Within r2SCAN meta-GGA, S hopping between interstitial positions in dinickel silicide (Ni₂Si) (space group Pnma) (rate-limiting saddle point for migration along [010], 6 Ni + 3 Si around S, Si host atoms displaced from ideal positions) is found to have a Bader charge on S of -1.22 e and a V_Bader(S) of 13.4 Å³.

Within r2SCAN on r2SCAN+rVV10 geometries, an S atom (in SH; bonded to H, and to Si of the surface) of reacted H2S (split into SH (on Si) and H (on Si)) on bare 2×2 adatom–rest-atom reconstructed (111) face of Si (adsorbed at a surface density of 0.65 × 10¹⁴ per cm²) (remark: the real surface's full reconstruction is left out; other products may be lower) is found to have a Bader charge on S in the ground state of -0.64 e, a q_Bader(S) with the core hole (hole charge included) of -0.38 e and an increase in the adsorbate's Bader electron population with the core hole (an overestimate of the charge transfer) of 0.33.

Within r2SCAN on r2SCAN+rVV10 geometries, an S atom (in F2S; bonded to 2 F, and to Ni of the surface) of reacted SF4 (split into F2S (on Ni) and 2 × F (on Si)) on clean NiSi(010) surface (indexed in Pnma with b as the shortest axis) (adsorbed at a surface density of 0.89 × 10¹⁴ per cm²) (remark: the thin slab distorts; the surface is metastable, as it has a lower form; other products may be lower) is found to have a Bader charge on S in the ground state of 1.16 e, a q_Bader(S) with the core hole (hole charge included) of 0.75 e and an increase in the adsorbate's Bader electron population with the core hole (an overestimate of the charge transfer) of 1.04.

A vacancy of S next to a vacancy of S in zinc-blende ZnS (space group F-43m) (charge +2) was studied in r2SCAN meta-GGA, where its QTAIM charge of a single S atom 3.7 Å away from the defect centre equals -0.93 e, its QTAIM charge of a single S atom 3.8 Å away from the defect centre equals -0.93 e, its QTAIM charge of a single Zn atom 3.9 Å away from the defect centre equals 0.91 e, its QTAIM charge of a single Zn atom 4.0 Å away from the defect centre equals 0.91 e, its Zn Bader charge (mean of 2 atoms, 4.2 Å from defect centre) equals 0.94 e and its QTAIM charge of a single Zn atom 4.3 Å away from the defect centre equals 0.95 e.